First-principles data

r2SCAN+rVV10 predicts that orthorhombic PdI2Br (space group Pmmn, #59) has an ε1 at 633 nm of -3.2 and an imaginary part of the relative permittivity at 633 nm of 5.8.